## Cs2Sn2Br5Cl (space group Pmc21)
HSE06 results
remark: doubtful: the cell and its end members may not have kept one structure
alloy formation enthalpy from the Pnma parent compounds CsSnBr3 and CsSnCl3: 4.660 meV/atom